Formula, Space group, System, Functional, Remark, Result
LaBS3, Pna21, holes, HSE06+SOC, -, thermopower S with 1e+18 carriers/cm³ at 900 K 817 μV K⁻¹; thermopower S with 1e+19 carriers/cm³ at 900 K 619 μV K⁻¹; thermopower S with 1e+20 carriers/cm³ at 900 K 420 μV K⁻¹; thermopower S with 1e+21 carriers/cm³ at 900 K 221 μV K⁻¹
eta-carbide Nb₃Cr₃C, -, hole-type charge carriers, r²SCAN+SOC, "The undoped crystal's own electrons and holes change the coefficient by 10 μV/K or more up to 10²¹ per cm³ at 300 K, up to 10²¹ at 600 K and up to 10²¹ at 900 K, and the second set's often at heavier doping and lower temperature too. Those values, of which some even have their sign reversed, hang on the overlap, and on giving electrons and holes the same relaxation time. r2SCAN can close a real gap. HSE06 gives these bands no gap", thermopower S with 1e+18 carriers/cm³ at 900 K -17 μV K⁻¹; thermopower S with 1e+19 carriers/cm³ at 900 K -17 μV K⁻¹; thermopower S with 1e+20 carriers/cm³ at 900 K -16 μV K⁻¹; thermopower S with 1e+21 carriers/cm³ at 900 K -4 μV K⁻¹
CaPb₂UO₆, P2₁/c, electron carriers, HSE06+SOC, "The electrons are so heavy that they may hop rather than move in bands, which the calculation assumes", thermopower S with 1e+18 carriers/cm³ at 900 K -817 μV K⁻¹; thermopower S with 1e+19 carriers/cm³ at 900 K -618 μV K⁻¹; thermopower S with 1e+20 carriers/cm³ at 900 K -420 μV K⁻¹; thermopower S with 1e+21 carriers/cm³ at 900 K -217 μV K⁻¹
BaSrBi₂O₆, P2₁, electron carriers, r²SCAN+SOC, "The undoped crystal's own electrons and holes change the coefficient by 10 μV/K or more up to 10¹⁸ per cm³ at 600 K and up to 10¹⁹ at 900 K, and the second set's often at heavier doping and lower temperature too. Those values hang on the gap, and on giving electrons and holes the same relaxation time. r2SCAN usually makes a gap too narrow. HSE06 gives these bands a gap of 1.00 eV", thermopower S with 1e+18 carriers/cm³ at 900 K -186 μV K⁻¹; thermopower S with 1e+19 carriers/cm³ at 900 K -325 μV K⁻¹; thermopower S with 1e+20 carriers/cm³ at 900 K -213 μV K⁻¹; thermopower S with 1e+21 carriers/cm³ at 900 K -89 μV K⁻¹
Ge₂Sb₂Se₅, P3̄m1, hole-type charge carriers, HSE06+SOC, -, thermopower S with 1e+18 carriers/cm³ at 900 K -25 μV K⁻¹; thermopower S with 1e+19 carriers/cm³ at 900 K -21 μV K⁻¹; thermopower S with 1e+20 carriers/cm³ at 900 K 12 μV K⁻¹; thermopower S with 1e+21 carriers/cm³ at 900 K 36 μV K⁻¹
3R-molybdenum sulfide selenide, -, electron carriers, HSE06+SOC, -, thermopower S with 1e+18 carriers/cm³ at 900 K -766 μV K⁻¹; thermopower S with 1e+19 carriers/cm³ at 900 K -571 μV K⁻¹; thermopower S with 1e+20 carriers/cm³ at 900 K -373 μV K⁻¹; thermopower S with 1e+21 carriers/cm³ at 900 K -184 μV K⁻¹
InAl₂N₃, Cmc2₁, hole-type charge carriers, r²SCAN+SOC, -, thermopower S with 1e+18 carriers/cm³ at 900 K 850 μV K⁻¹; thermopower S with 1e+19 carriers/cm³ at 900 K 652 μV K⁻¹; thermopower S with 1e+20 carriers/cm³ at 900 K 454 μV K⁻¹; thermopower S with 1e+21 carriers/cm³ at 900 K 261 μV K⁻¹
Pb₃TiO₆, Cmc2₁, hole-type charge carriers, HSE06+SOC, -, thermopower S with 1e+18 carriers/cm³ at 900 K 722 μV K⁻¹; thermopower S with 1e+19 carriers/cm³ at 900 K 524 μV K⁻¹; thermopower S with 1e+20 carriers/cm³ at 900 K 326 μV K⁻¹; thermopower S with 1e+21 carriers/cm³ at 900 K 129 μV K⁻¹
BiPdSbO₆, P312, hole-type charge carriers, r²SCAN+SOC, "The undoped crystal's own electrons and holes change the coefficient by 10 μV/K or more up to 10¹⁹ per cm³ at 900 K, and the second set's often at heavier doping and lower temperature too. Those values hang on the gap, and on giving electrons and holes the same relaxation time. r2SCAN usually makes a gap too narrow. HSE06 gives these bands a gap of 1.62 eV", thermopower S with 1e+18 carriers/cm³ at 900 K 156 μV K⁻¹; thermopower S with 1e+19 carriers/cm³ at 900 K 570 μV K⁻¹; thermopower S with 1e+20 carriers/cm³ at 900 K 388 μV K⁻¹; thermopower S with 1e+21 carriers/cm³ at 900 K 195 μV K⁻¹
Sc₄Zr₃O₁₂ (scandium zirconate), P1, hole-type charge carriers, HSE06+SOC, "The holes are so heavy that they may hop rather than move in bands, which the calculation assumes", thermopower S with 1e+18 carriers/cm³ at 900 K 809 μV K⁻¹; thermopower S with 1e+19 carriers/cm³ at 900 K 610 μV K⁻¹; thermopower S with 1e+20 carriers/cm³ at 900 K 412 μV K⁻¹; thermopower S with 1e+21 carriers/cm³ at 900 K 214 μV K⁻¹
Ba₂ZnAsN, P2₁/m, hole-type charge carriers, r²SCAN+SOC, "The undoped crystal's own electrons and holes change the coefficient by 10 μV/K or more up to 10¹⁸ per cm³ at 900 K, and the second set's often at heavier doping and lower temperature too. Those values hang on the gap, and on giving electrons and holes the same relaxation time. r2SCAN usually makes a gap too narrow. HSE06 gives these bands a gap of 1.31 eV", thermopower S with 1e+18 carriers/cm³ at 900 K 394 μV K⁻¹; thermopower S with 1e+19 carriers/cm³ at 900 K 405 μV K⁻¹; thermopower S with 1e+20 carriers/cm³ at 900 K 213 μV K⁻¹; thermopower S with 1e+21 carriers/cm³ at 900 K 51 μV K⁻¹
KAuCl₄ (potassium tetrachloroaurate(III)), P2₁/c, electron carriers, r²SCAN+SOC, -, thermopower S with 1e+18 carriers/cm³ at 900 K -698 μV K⁻¹; thermopower S with 1e+19 carriers/cm³ at 900 K -501 μV K⁻¹; thermopower S with 1e+20 carriers/cm³ at 900 K -304 μV K⁻¹; thermopower S with 1e+21 carriers/cm³ at 900 K -111 μV K⁻¹
CaSeF₆, R3̄, electron carriers, r²SCAN+SOC, -, thermopower S with 1e+18 carriers/cm³ at 900 K -824 μV K⁻¹; thermopower S with 1e+19 carriers/cm³ at 900 K -626 μV K⁻¹; thermopower S with 1e+20 carriers/cm³ at 900 K -427 μV K⁻¹; thermopower S with 1e+21 carriers/cm³ at 900 K -228 μV K⁻¹
Sr₂BiGaO₆, I4/m, hole-type charge carriers, r²SCAN+SOC, "The undoped crystal's own electrons and holes change the coefficient by 10 μV/K or more up to 10¹⁹ per cm³ at 900 K, and the second set's often at heavier doping and lower temperature too. Those values hang on the gap, and on giving electrons and holes the same relaxation time. r2SCAN usually makes a gap too narrow. HSE06 gives these bands a gap of 1.80 eV", thermopower S with 1e+18 carriers/cm³ at 900 K 109 μV K⁻¹; thermopower S with 1e+19 carriers/cm³ at 900 K 629 μV K⁻¹; thermopower S with 1e+20 carriers/cm³ at 900 K 448 μV K⁻¹; thermopower S with 1e+21 carriers/cm³ at 900 K 251 μV K⁻¹
CdZn₃Se₄, P4̄m2, electron carriers, r²SCAN+SOC, -, thermopower S with 1e+18 carriers/cm³ at 900 K -373 μV K⁻¹; thermopower S with 1e+19 carriers/cm³ at 900 K -188 μV K⁻¹; thermopower S with 1e+20 carriers/cm³ at 900 K -65 μV K⁻¹
GaAsO₄ (gallium arsenate), C222₁, hole-type charge carriers, HSE06+SOC, "The holes are so heavy that they may hop rather than move in bands, which the calculation assumes", thermopower S with 1e+18 carriers/cm³ at 900 K 872 μV K⁻¹; thermopower S with 1e+19 carriers/cm³ at 900 K 674 μV K⁻¹; thermopower S with 1e+20 carriers/cm³ at 900 K 476 μV K⁻¹; thermopower S with 1e+21 carriers/cm³ at 900 K 278 μV K⁻¹
InGa₇As₈, F4̄3m, electron carriers, HSE06+SOC, -, thermopower S with 1e+18 carriers/cm³ at 900 K -304 μV K⁻¹; thermopower S with 1e+19 carriers/cm³ at 900 K -148 μV K⁻¹; thermopower S with 1e+20 carriers/cm³ at 900 K -132 μV K⁻¹
ScTaS4, P2/m, holes, r²SCAN+SOC, "The undoped crystal's own electrons and holes change the coefficient by 10 μV/K or more up to 10¹⁸ per cm³ at 300 K, up to 10¹⁹ at 600 K and up to 10²⁰ at 900 K, and the second set's often at heavier doping and lower temperature too. Those values, of which some even have their sign reversed, hang on the gap, and on giving electrons and holes the same relaxation time. r2SCAN usually makes a gap too narrow. HSE06 gives these bands a gap of 0.70 eV", thermopower S with 1e+18 carriers/cm³ at 900 K -47 μV K⁻¹; thermopower S with 1e+19 carriers/cm³ at 900 K -7 μV K⁻¹; thermopower S with 1e+20 carriers/cm³ at 900 K 211 μV K⁻¹; thermopower S with 1e+21 carriers/cm³ at 900 K 127 μV K⁻¹
NaBa₂ReO₆, Fm3̄m, hole-type charge carriers, r²SCAN+SOC, -, thermopower S with 1e+18 carriers/cm³ at 900 K 869 μV K⁻¹; thermopower S with 1e+19 carriers/cm³ at 900 K 671 μV K⁻¹; thermopower S with 1e+20 carriers/cm³ at 900 K 472 μV K⁻¹; thermopower S with 1e+21 carriers/cm³ at 900 K 273 μV K⁻¹
ScAl₇N₈, Cm, hole-type charge carriers, r²SCAN+SOC, -, thermopower S with 1e+18 carriers/cm³ at 900 K 847 μV K⁻¹; thermopower S with 1e+19 carriers/cm³ at 900 K 649 μV K⁻¹; thermopower S with 1e+20 carriers/cm³ at 900 K 451 μV K⁻¹; thermopower S with 1e+21 carriers/cm³ at 900 K 253 μV K⁻¹
Ba₂MgH₆, P3̄m1, hole-type charge carriers, HSE06+SOC, -, thermopower S with 1e+18 carriers/cm³ at 900 K 762 μV K⁻¹; thermopower S with 1e+19 carriers/cm³ at 900 K 563 μV K⁻¹; thermopower S with 1e+20 carriers/cm³ at 900 K 365 μV K⁻¹; thermopower S with 1e+21 carriers/cm³ at 900 K 169 μV K⁻¹
Ba₃SiO₅ (tribarium silicate), P4̄3m, hole-type charge carriers, HSE06+SOC, -, thermopower S with 1e+18 carriers/cm³ at 900 K 848 μV K⁻¹; thermopower S with 1e+19 carriers/cm³ at 900 K 650 μV K⁻¹; thermopower S with 1e+20 carriers/cm³ at 900 K 451 μV K⁻¹; thermopower S with 1e+21 carriers/cm³ at 900 K 251 μV K⁻¹
Ba₂InSbSe₅, Cmc2₁, electron carriers, r²SCAN+SOC, -, thermopower S with 1e+18 carriers/cm³ at 900 K -582 μV K⁻¹; thermopower S with 1e+19 carriers/cm³ at 900 K -392 μV K⁻¹; thermopower S with 1e+20 carriers/cm³ at 900 K -217 μV K⁻¹; thermopower S with 1e+21 carriers/cm³ at 900 K -70 μV K⁻¹
LiMgVO4, Cmcm, holes, r²SCAN+SOC, -, thermopower S with 1e+18 carriers/cm³ at 900 K 793 μV K⁻¹; thermopower S with 1e+19 carriers/cm³ at 900 K 595 μV K⁻¹; thermopower S with 1e+20 carriers/cm³ at 900 K 398 μV K⁻¹; thermopower S with 1e+21 carriers/cm³ at 900 K 212 μV K⁻¹
Hg3BeSe4, I-42m, holes, HSE06+SOC, -, thermopower S with 1e+18 carriers/cm³ at 900 K 379 μV K⁻¹; thermopower S with 1e+19 carriers/cm³ at 900 K 464 μV K⁻¹; thermopower S with 1e+20 carriers/cm³ at 900 K 280 μV K⁻¹; thermopower S with 1e+21 carriers/cm³ at 900 K 128 μV K⁻¹
LiYbSb, Pnma, electron carriers, r²SCAN+SOC, "The undoped crystal's own electrons and holes change the coefficient by 10 μV/K or more up to 10²¹ per cm³ at 300 K, up to 10²¹ at 600 K and up to 10²¹ at 900 K, and the second set's often at heavier doping and lower temperature too. Those values hang on the overlap, and on giving electrons and holes the same relaxation time. r2SCAN can close a real gap", thermopower S with 1e+18 carriers/cm³ at 900 K -73 μV K⁻¹; thermopower S with 1e+19 carriers/cm³ at 900 K -73 μV K⁻¹; thermopower S with 1e+20 carriers/cm³ at 900 K -72 μV K⁻¹; thermopower S with 1e+21 carriers/cm³ at 900 K -64 μV K⁻¹
Tl₂Se₃ (thallium(III) selenide), C2/c, electron carriers, HSE06+SOC, -, thermopower S with 1e+18 carriers/cm³ at 900 K -567 μV K⁻¹; thermopower S with 1e+19 carriers/cm³ at 900 K -410 μV K⁻¹; thermopower S with 1e+20 carriers/cm³ at 900 K -230 μV K⁻¹; thermopower S with 1e+21 carriers/cm³ at 900 K -93 μV K⁻¹
BiTeO4, Cc, holes, r²SCAN+SOC, -, thermopower S with 1e+18 carriers/cm³ at 900 K 789 μV K⁻¹; thermopower S with 1e+19 carriers/cm³ at 900 K 591 μV K⁻¹; thermopower S with 1e+20 carriers/cm³ at 900 K 393 μV K⁻¹; thermopower S with 1e+21 carriers/cm³ at 900 K 196 μV K⁻¹
2H ε-gallium selenide, -, hole-type charge carriers, HSE06+SOC, -, thermopower S with 1e+18 carriers/cm³ at 900 K 574 μV K⁻¹; thermopower S with 1e+19 carriers/cm³ at 900 K 376 μV K⁻¹; thermopower S with 1e+20 carriers/cm³ at 900 K 187 μV K⁻¹; thermopower S with 1e+21 carriers/cm³ at 900 K 32 μV K⁻¹
Cd₂OS, I4̄2d, hole-type charge carriers, r²SCAN+SOC, "The undoped crystal's own electrons and holes change the coefficient by 10 μV/K or more up to 10¹⁸ per cm³ at 600 K and up to 10¹⁹ at 900 K, and the second set's often at heavier doping and lower temperature too. Those values, of which some even have their sign reversed, hang on the gap, and on giving electrons and holes the same relaxation time. r2SCAN usually makes a gap too narrow. HSE06 gives these bands a gap of 1.33 eV", thermopower S with 1e+18 carriers/cm³ at 900 K -184 μV K⁻¹; thermopower S with 1e+19 carriers/cm³ at 900 K 490 μV K⁻¹; thermopower S with 1e+20 carriers/cm³ at 900 K 377 μV K⁻¹; thermopower S with 1e+21 carriers/cm³ at 900 K 200 μV K⁻¹
BaHfN₂, P4/nmm, electron carriers, r²SCAN+SOC, -, thermopower S with 1e+18 carriers/cm³ at 900 K -580 μV K⁻¹; thermopower S with 1e+19 carriers/cm³ at 900 K -382 μV K⁻¹; thermopower S with 1e+20 carriers/cm³ at 900 K -194 μV K⁻¹; thermopower S with 1e+21 carriers/cm³ at 900 K -86 μV K⁻¹
LaP2, Cc, electrons, r²SCAN+SOC, "The undoped crystal's own electrons and holes change the coefficient by 10 μV/K or more up to 10¹⁸ per cm³ at 900 K, and the second set's often at heavier doping and lower temperature too. Those values hang on the gap, and on giving electrons and holes the same relaxation time. r2SCAN usually makes a gap too narrow. HSE06 gives these bands a gap of 1.02 eV", thermopower S with 1e+18 carriers/cm³ at 900 K -416 μV K⁻¹; thermopower S with 1e+19 carriers/cm³ at 900 K -397 μV K⁻¹; thermopower S with 1e+20 carriers/cm³ at 900 K -220 μV K⁻¹; thermopower S with 1e+21 carriers/cm³ at 900 K -82 μV K⁻¹